Simulation summary

gas-phase reaction Lu(OEt)3 → Lu(OH)(OEt)2 + C2H4 | transition-state theory on r2SCAN-D4//PBE0-D3(BJ) (remark: not checked against measurements) | log10 of the high-pressure-limit unimolecular rate constant k∞ in s⁻¹ at 200 °C -16.2 | log10 of the high-pressure-limit unimolecular rate constant k∞ in s⁻¹ at 300 °C -11.0 | log10 of the high-pressure-limit unimolecular rate constant k∞ in s⁻¹ at 400 °C -7.3
gas-phase reaction ReO3Et → ReO3H + C2H4 | transition-state theory on ωB97M(2)//PBE0-D3(BJ) (remark: not checked against measurements) | log10 of the high-pressure-limit unimolecular rate constant k∞ in s⁻¹ at 200 °C -15.5 | log10 of the high-pressure-limit unimolecular rate constant k∞ in s⁻¹ at 300 °C -10.6 | log10 of the high-pressure-limit unimolecular rate constant k∞ in s⁻¹ at 400 °C -7.1
gas-phase reaction SnH3(vinyl) → SnH4 + C2H2 | transition-state theory on ωB97M-V//PBE0-D3(BJ) (remark: not checked against measurements) | log10 of the high-pressure-limit unimolecular rate constant k∞ in s⁻¹ at 200 °C -25.1 | log10 of the high-pressure-limit unimolecular rate constant k∞ in s⁻¹ at 300 °C -18.3 | log10 of the high-pressure-limit unimolecular rate constant k∞ in s⁻¹ at 400 °C -13.4
gas-phase reaction SiH3(tBu) → SiH2 + isobutane | transition-state theory on ωB97M-V//PBE0-D3(BJ) (remark: not checked against measurements) | log10 of the high-pressure-limit unimolecular rate constant k∞ in s⁻¹ at 200 °C -18.4 | log10 of the high-pressure-limit unimolecular rate constant k∞ in s⁻¹ at 300 °C -12.7 | log10 of the high-pressure-limit unimolecular rate constant k∞ in s⁻¹ at 400 °C -8.8
gas-phase reaction TaEt5 → TaHEt4 + C2H4 | transition-state theory on r2SCAN-D4//ωB97M-V (remark: not checked against measurements; the saddle lies below the separated products) | log10 of the high-pressure-limit unimolecular rate constant k∞ in s⁻¹ at 200 °C 1.6 | log10 of the high-pressure-limit unimolecular rate constant k∞ in s⁻¹ at 300 °C 3.6 | log10 of the high-pressure-limit unimolecular rate constant k∞ in s⁻¹ at 400 °C 5.0
the gas-phase reaction Al(NEtMe)3 → Al(NHMe)(NEtMe)2 + C2H4 | transition-state theory on CCSD(T)//PBE0-D3(BJ) (remark: not checked against measurements) | log10 of the high-pressure-limit unimolecular rate constant k∞ in s⁻¹ at 200 °C -18.1 | log10 of the high-pressure-limit unimolecular rate constant k∞ in s⁻¹ at 300 °C -12.6 | log10 of the high-pressure-limit unimolecular rate constant k∞ in s⁻¹ at 400 °C -8.7
gas-phase reaction SiMe3(OiPr) → SiHMe3 + Me2CO | transition-state theory on ωB97M-V//PBE0-D3(BJ) (remark: not checked against measurements) | log10 of the high-pressure-limit unimolecular rate constant k∞ in s⁻¹ at 200 °C -19.5 | log10 of the high-pressure-limit unimolecular rate constant k∞ in s⁻¹ at 300 °C -13.8 | log10 of the high-pressure-limit unimolecular rate constant k∞ in s⁻¹ at 400 °C -9.8
gas-phase reaction ZnCl(NiPr2) → ZnHCl + iPrN=CMe2 | transition-state theory on r2SCAN-D4//PBE0-D3(BJ) (remark: not checked against measurements) | log10 of the high-pressure-limit unimolecular rate constant k∞ in s⁻¹ at 200 °C -4.6 | log10 of the high-pressure-limit unimolecular rate constant k∞ in s⁻¹ at 300 °C -1.5 | log10 of the high-pressure-limit unimolecular rate constant k∞ in s⁻¹ at 400 °C 0.7
gas-phase reaction Zn(OiPr)2 → Zn(OH)(OiPr) + propene | transition-state theory on r2SCAN-D4//PBE0-D3(BJ) (remark: not checked against measurements) | log10 of the high-pressure-limit unimolecular rate constant k∞ in s⁻¹ at 200 °C -11.9 | log10 of the high-pressure-limit unimolecular rate constant k∞ in s⁻¹ at 300 °C -7.3 | log10 of the high-pressure-limit unimolecular rate constant k∞ in s⁻¹ at 400 °C -4.1
gas-phase reaction GeH3(SMe) → GeH2 + MeSH | transition-state theory on CCSD(T)//PBE0-D3(BJ) (remark: not checked against measurements) | log10 of the high-pressure-limit unimolecular rate constant k∞ in s⁻¹ at 200 °C -8.4 | log10 of the high-pressure-limit unimolecular rate constant k∞ in s⁻¹ at 300 °C -4.5 | log10 of the high-pressure-limit unimolecular rate constant k∞ in s⁻¹ at 400 °C -1.8
gas-phase reaction GeCl3(NiPr2) → GeHCl3 + iPrN=CMe2 | transition-state theory on PBE0-D3(BJ) (remark: not checked against measurements) | log10 of the high-pressure-limit unimolecular rate constant k∞ in s⁻¹ at 200 °C -15.0 | log10 of the high-pressure-limit unimolecular rate constant k∞ in s⁻¹ at 300 °C -10.0 | log10 of the high-pressure-limit unimolecular rate constant k∞ in s⁻¹ at 400 °C -6.6
gas-phase reaction InEtCl2 → InHCl2 + C2H4 | transition-state theory on ωB97M(2)//PBE0-D3(BJ) (remark: not checked against measurements) | log10 of the high-pressure-limit unimolecular rate constant k∞ in s⁻¹ at 200 °C -10.6 | log10 of the high-pressure-limit unimolecular rate constant k∞ in s⁻¹ at 300 °C -6.5 | log10 of the high-pressure-limit unimolecular rate constant k∞ in s⁻¹ at 400 °C -3.6
the gas-phase reaction WO(OtBu)4 → WO(OH)(OtBu)3 + Me2C=CH2 | transition-state theory on ωB97M-V (remark: not checked against measurements) | log10 of the high-pressure-limit unimolecular rate constant k∞ in s⁻¹ at 200 °C -6.7 | log10 of the high-pressure-limit unimolecular rate constant k∞ in s⁻¹ at 300 °C -3.0 | log10 of the high-pressure-limit unimolecular rate constant k∞ in s⁻¹ at 400 °C -0.4
gas-phase reaction Bi(OiPr)3 → BiH(OiPr)2 + Me2CO | transition-state theory on PBE0-D3(BJ) (remark: not checked against measurements) | log10 of the high-pressure-limit unimolecular rate constant k∞ in s⁻¹ at 200 °C -1.9 | log10 of the high-pressure-limit unimolecular rate constant k∞ in s⁻¹ at 300 °C 0.9 | log10 of the high-pressure-limit unimolecular rate constant k∞ in s⁻¹ at 400 °C 2.8
gas-phase reaction Pb(OEt)2 → Pb(OH)(OEt) + C2H4 | transition-state theory on r2SCAN-D4//PBE0-D3(BJ) (remark: not checked against measurements) | log10 of the high-pressure-limit unimolecular rate constant k∞ in s⁻¹ at 200 °C -12.7 | log10 of the high-pressure-limit unimolecular rate constant k∞ in s⁻¹ at 300 °C -8.1 | log10 of the high-pressure-limit unimolecular rate constant k∞ in s⁻¹ at 400 °C -4.8
gas-phase reaction SiH3Cl → SiHCl + H2 | transition-state theory on r2SCAN-D4//PBE0-D3(BJ) (remark: not checked against measurements) | log10 of the high-pressure-limit unimolecular rate constant k∞ in s⁻¹ at 200 °C -13.1 | log10 of the high-pressure-limit unimolecular rate constant k∞ in s⁻¹ at 300 °C -8.4 | log10 of the high-pressure-limit unimolecular rate constant k∞ in s⁻¹ at 400 °C -5.0
gas-phase reaction Ba(OiPr)2 → Ba(OH)(OiPr) + propene | transition-state theory on ωB97M(2)//PBE0-D3(BJ) (remark: not checked against measurements) | log10 of the high-pressure-limit unimolecular rate constant k∞ in s⁻¹ at 200 °C -15.0 | log10 of the high-pressure-limit unimolecular rate constant k∞ in s⁻¹ at 300 °C -10.0 | log10 of the high-pressure-limit unimolecular rate constant k∞ in s⁻¹ at 400 °C -6.5
gas-phase reaction Zr(nPr)(OMe)3 → ZrH(OMe)3 + propene | transition-state theory on ωB97M-V//PBE0-D3(BJ) (remark: not checked against measurements) | log10 of the high-pressure-limit unimolecular rate constant k∞ in s⁻¹ at 200 °C -1.4 | log10 of the high-pressure-limit unimolecular rate constant k∞ in s⁻¹ at 300 °C 1.1 | log10 of the high-pressure-limit unimolecular rate constant k∞ in s⁻¹ at 400 °C 2.9
the gas-phase reaction SbH2(OH) → SbH + H2O | transition-state theory on CCSD(T)//PBE0-D3(BJ) (remark: not checked against measurements; the products need a change of spin) | log10 of the high-pressure-limit unimolecular rate constant k∞ in s⁻¹ at 200 °C -8.9 | log10 of the high-pressure-limit unimolecular rate constant k∞ in s⁻¹ at 300 °C -4.9 | log10 of the high-pressure-limit unimolecular rate constant k∞ in s⁻¹ at 400 °C -2.2
gas-phase reaction SiCl3(NiPr2) → SiHCl3 + iPrN=CMe2 | transition-state theory on CCSD(T)//PBE0-D3(BJ) (remark: not checked against measurements) | log10 of the high-pressure-limit unimolecular rate constant k∞ in s⁻¹ at 200 °C -18.1 | log10 of the high-pressure-limit unimolecular rate constant k∞ in s⁻¹ at 300 °C -12.6 | log10 of the high-pressure-limit unimolecular rate constant k∞ in s⁻¹ at 400 °C -8.8
gas-phase reaction In(OEt) → InH + MeCHO | transition-state theory on r2SCAN-D4//ωB97M-V (remark: not checked against measurements; the saddle lies below the separated products) | log10 of the high-pressure-limit unimolecular rate constant k∞ in s⁻¹ at 200 °C -1.4 | log10 of the high-pressure-limit unimolecular rate constant k∞ in s⁻¹ at 300 °C 1.9 | log10 of the high-pressure-limit unimolecular rate constant k∞ in s⁻¹ at 400 °C 4.1
gas-phase reaction SiH3Cl → SiH2 + HCl | transition-state theory on PBE0-D3(BJ)//ωB97M-V (remark: not checked against measurements; the saddle lies below the separated products) | log10 of the high-pressure-limit unimolecular rate constant k∞ in s⁻¹ at 200 °C -18.1 | log10 of the high-pressure-limit unimolecular rate constant k∞ in s⁻¹ at 300 °C -12.5 | log10 of the high-pressure-limit unimolecular rate constant k∞ in s⁻¹ at 400 °C -8.5
gas-phase reaction InH2(NH2) → InH + NH3 | transition-state theory on PBE0-D3(BJ) (remark: not checked against measurements) | log10 of the high-pressure-limit unimolecular rate constant k∞ in s⁻¹ at 200 °C -8.9 | log10 of the high-pressure-limit unimolecular rate constant k∞ in s⁻¹ at 300 °C -5.0 | log10 of the high-pressure-limit unimolecular rate constant k∞ in s⁻¹ at 400 °C -2.2
gas-phase reaction SeH(vinyl) → Se + C2H4 | transition-state theory on ωB97M(2)//PBE0-D3(BJ) (remark: not checked against measurements; the products need a change of spin) | log10 of the high-pressure-limit unimolecular rate constant k∞ in s⁻¹ at 200 °C -8.5 | log10 of the high-pressure-limit unimolecular rate constant k∞ in s⁻¹ at 300 °C -4.7 | log10 of the high-pressure-limit unimolecular rate constant k∞ in s⁻¹ at 400 °C -2.0
the gas-phase reaction GaH2Me → GaH + CH4 | transition-state theory on PBE0-D3(BJ) (remark: not checked against measurements) | log10 of the high-pressure-limit unimolecular rate constant k∞ in s⁻¹ at 200 °C -14.6 | log10 of the high-pressure-limit unimolecular rate constant k∞ in s⁻¹ at 300 °C -9.5 | log10 of the high-pressure-limit unimolecular rate constant k∞ in s⁻¹ at 400 °C -6.0
gas-phase reaction InCl2(NMe2) → InHCl2 + MeN=CH2 | transition-state theory on r2SCAN-D4//PBE0-D3(BJ) (remark: not checked against measurements) | log10 of the high-pressure-limit unimolecular rate constant k∞ in s⁻¹ at 200 °C -3.4 | log10 of the high-pressure-limit unimolecular rate constant k∞ in s⁻¹ at 300 °C -0.4 | log10 of the high-pressure-limit unimolecular rate constant k∞ in s⁻¹ at 400 °C 1.7
the gas-phase reaction B(tBu)3 → BH(tBu)2 + Me2C=CH2 | transition-state theory on CCSD(T)//PBE0-D3(BJ) (remark: not checked against measurements) | log10 of the high-pressure-limit unimolecular rate constant k∞ in s⁻¹ at 200 °C -1.4 | log10 of the high-pressure-limit unimolecular rate constant k∞ in s⁻¹ at 300 °C 1.2 | log10 of the high-pressure-limit unimolecular rate constant k∞ in s⁻¹ at 400 °C 3.0
gas-phase reaction ZnMe(OMe) → ZnHMe + HCHO | transition-state theory on ωB97M(2)//PBE0-D3(BJ) (remark: not checked against measurements) | log10 of the high-pressure-limit unimolecular rate constant k∞ in s⁻¹ at 200 °C -5.2 | log10 of the high-pressure-limit unimolecular rate constant k∞ in s⁻¹ at 300 °C -2.0 | log10 of the high-pressure-limit unimolecular rate constant k∞ in s⁻¹ at 400 °C 0.3
gas-phase reaction GeH3I → GeH2 + HI | transition-state theory on r2SCAN-D4//PBE0-D3(BJ) (remark: not checked against measurements; the saddle lies below the separated products) | log10 of the high-pressure-limit unimolecular rate constant k∞ in s⁻¹ at 200 °C -9.2 | log10 of the high-pressure-limit unimolecular rate constant k∞ in s⁻¹ at 300 °C -4.6 | log10 of the high-pressure-limit unimolecular rate constant k∞ in s⁻¹ at 400 °C -1.6
gas-phase reaction TaEtCl4 → TaHCl4 + C2H4 | transition-state theory on CCSD(T)//PBE0-D3(BJ) (remark: not checked against measurements; the saddle lies below the separated products) | log10 of the high-pressure-limit unimolecular rate constant k∞ in s⁻¹ at 200 °C 0.9 | log10 of the high-pressure-limit unimolecular rate constant k∞ in s⁻¹ at 300 °C 3.0 | log10 of the high-pressure-limit unimolecular rate constant k∞ in s⁻¹ at 400 °C 4.5
the gas-phase reaction PH2(OtBu) → PH2(OH) + Me2C=CH2 | transition-state theory on ωB97M-V//PBE0-D3(BJ) (remark: not checked against measurements) | log10 of the high-pressure-limit unimolecular rate constant k∞ in s⁻¹ at 200 °C -10.5 | log10 of the high-pressure-limit unimolecular rate constant k∞ in s⁻¹ at 300 °C -6.1 | log10 of the high-pressure-limit unimolecular rate constant k∞ in s⁻¹ at 400 °C -3.0
the gas-phase reaction Sc(OiPr)3 → ScH(OiPr)2 + Me2CO | transition-state theory on ωB97M(2)//PBE0-D3(BJ) (remark: not checked against measurements; the saddle lies below the separated products; a lower saddle may have been missed) | log10 of the high-pressure-limit unimolecular rate constant k∞ in s⁻¹ at 200 °C -6.4 | log10 of the high-pressure-limit unimolecular rate constant k∞ in s⁻¹ at 300 °C -1.9 | log10 of the high-pressure-limit unimolecular rate constant k∞ in s⁻¹ at 400 °C 1.2